When La4SeO (Cm) is calculated with PBEsol, the formation energy is -1.4 eV atom⁻¹. We ran r2SCAN on CsAuSe (Cmcm) and found that its formation energy is -0.9 eV atom⁻¹. We ran TM on Zr6AlGa2N3 (C2/m) and found that its formation energy is -1.2 eV atom⁻¹. We ran PBEsol on Li2RhO2F (P-3m1) and found that its formation energy is -1.8 eV atom⁻¹. We ran vdW-DF3-opt2 on BaGeF (R-3m) and found that its formation energy is -2.3 eV atom⁻¹. When Rh2PtCuAl4 (R-3m) is calculated with r2SCAN, the formation energy is -0.9 eV atom⁻¹. When LaSb2O4Cl (P4/mmm) is calculated with SCAN+rVV10, the formation energy is -2.2 eV atom⁻¹. We ran PET-OMat-S (machine-learned potential) on Zr2NbCo2 (Immm) and found that its formation energy is -0.2 eV atom⁻¹. We ran MS2 on TiNiGe (Pnma) (remark: doubtful: it includes the strain energy of another functional's geometry) and found that its formation energy is -0.7 eV atom⁻¹. We ran r2SCAN on RaBe2AsP (Cmcm) and found that its formation energy is -0.8 eV atom⁻¹. When Cs4I3F (Pm-3m) is calculated with PBEsol, the formation energy is -1.8 eV atom⁻¹. When W3Ge5As (C2) is calculated with r²SCAN+SOC, the formation energy is 0.3 eV atom⁻¹. When Na2ScSbTe4 (P2/m) is calculated with r²SCAN+D3(BJ)-ATM (remark: doubtful: it includes the strain energy of another functional's geometry), the formation energy is -1.0 eV atom⁻¹. We ran PBEsol on MgSc2CAs (P4/mmm) and found that its formation energy is -0.7 eV atom⁻¹. We ran r2SCAN on Cs2PbClBr5 (I4mm) and found that its formation energy is -1.5 eV atom⁻¹. When In3GaP3Sb (Pmm2) is calculated with HSE06 (remark: doubtful: it includes the strain energy of another functional's geometry), the formation energy is -0.3 eV atom⁻¹. We ran PET-OMat-S (machine-learned potential) on Li6AsBi (P-6m2) and found that its formation energy is -0.6 eV atom⁻¹. We ran SevenNet-l3i5 (machine-learned potential) on CaLaPdZn2 (Imm2) and found that its formation energy is -0.5 eV atom⁻¹. When CaZn2SeO6 (R3) is calculated with r²SCAN+D3(BJ), the formation energy is -1.6 eV atom⁻¹. We ran LDA on ZrTa2AlC2 (P63mc) (remark: doubtful: it includes the strain energy of another functional's geometry) and found that its formation energy is -0.7 eV atom⁻¹. When Ge3Si11 (R3m) is calculated with HSE06 (remark: doubtful: it includes the strain energy of another functional's geometry), the formation energy is 0.0 eV atom⁻¹. We ran RPA@r²SCAN on WRuIrCu (Pmmm) and found that its formation energy is 0.1 eV atom⁻¹. When TiMoAuAl (Pmmm) is calculated with PBEsol, the formation energy is -0.4 eV atom⁻¹. We ran HSE06 on Li2BaZrO4 (I-42m) and found that its formation energy is -2.7 eV atom⁻¹.